compound & symmetry & case & method & result \\
\hline
Cu$_{7}$La$_{6}$Sb$_{8}$ & R3, rhombohedral & (21$\bar{3}$1) face & DFT (r2SCAN) & surface energy 0.89 J/m² \\
N$_{15}$Zr$_{13}$ & C2/m, monoclinic & - & DFT (r2SCAN) & density 6.36 g/cm³; energy above competing phases 44 meV/atom; cohesive energy 7.04 eV/atom; states at Fermi level 0.18 per eV per atom \\